Calculated properties

At the PET-MAD-S 1.6 (machine-learned potential) level, the (001) surface of HfPdSi (Pnma) (11.3 Å film) shows a surface energy of 2.5 J/m2.